{"compound": "(010)-oriented monoclinic AlAs₂B₃P₂ surface", "space_group": "Cm", "system": "t_film = 5.1 Å", "method": "DFT (LDA)", "E_vac − EF [eV]": 5.34}
{"compound": "(0001)-oriented rhombohedral GeSn surface", "space_group": "R-3m", "system": "21.5 Å slab, dangling bonds saturated with H", "method": "DFT (LDA)", "E_vac − EF [eV]": 4.60}
{"compound": "orthorhombic S₃TeW₂", "space_group": "Pmn2₁", "system": "2D form, 4 layers thick", "method": "PBE+D3(BJ)", "remark": "doubtful", "E_vac − EF [eV]": 5.64}
{"compound": "(110)-oriented β-MnNi surface", "system": "t_film = 8.1 Å", "method": "DFT (PBE)", "E_vac − EF [eV]": 4.38}